DFT results

| crystal | symmetry | case | method | remark | ionization potential (IP) [eV] | measured |
|---|---|---|---|---|---|---|
| GeSi5 (0 1 0) surface | P21/m | 3.9 Å film, hydrogen-capped | mBEEF | - | 5.55 | - |
| MgPbS2 (11-20) surface | R-3m | 7.8 Å film | r2SCAN+rVV10 | - | 5.36 | - |
| Ga2Al3PAs4 | R3m | (11-20) surface, 8.0 Å film | LDA | - | 5.48 | - |
| CdBr2 | R-3m | sheet, 2 layers | HSE06+D3 | - | 8.09 | - |
| BaClNSr (11-20) surface | R3m | 3.9 Å film | PBEsol | - | 2.53 | - |
| Bi2SbScSe6 | Cm | free-standing 2D crystal, 1 layer | rVV10 | doubtful | 5.92 | - |
| lithium niobite (11-20) surface | R3m | 8.7 Å film | r2SCAN | - | 3.14 | - |
| ordered Sb2Se0.5Te2.5 | P2/m | free-standing 2D crystal, 2 layers | HSE06+D3(BJ) | - | 4.97 | - |
| cuprous oxide (1 0 0) surface | Cmcm | 7.4 Å film | HSE12s | - | 6.34 | Cu2O (Pn-3m): ionisation energy = 5.15 eV (photoemission threshold) |
| Al2CaTe4 (1 0 0) surface | I422 | 16.0 Å film | r2SCAN | - | 5.91 | - |
| Cd3HgSe4 | Pmn21 | (010) surface, 14.9 Å film | HISS | - | 6.45 | - |
| Ca5O6Sr (0 1 0) surface | C2/m | 5.1 Å film | r2SCAN+D3(BJ)-ATM | - | 3.41 | - |